Computed values

Calculations on a neutral Ag-on-Ga antisite in Pt2AgGa (P4/mmm) (32-atom cell) with r2SCAN yield a DOS within ~0.4 eV of E_F of 0.253 states/eV per atom. Calculations on a (110)-oriented cubic RuPdP surface (F-43m, No. 216) (film thickness 9.8 Å) with PBEsol yield a DOS within ~0.2 eV of E_F of 0.542 states/eV per atom. Calculations on a (100)-oriented tetragonal SrAg2SbAs surface (P4/nmm, No. 129) (film thickness 9.2 Å) with HSE06 (remark: doubtful: it includes the strain energy of another functional's geometry) yield a surface formation energy of 0.6 J/m2. With r2SCAN, we obtain for monoclinic Ti3MoGe8 (Pm, No. 6) an average bond length from Ti to its 9 closest atoms of 2.746 Å and an average bond length from Mo to its 9 closest atoms of 2.664 Å.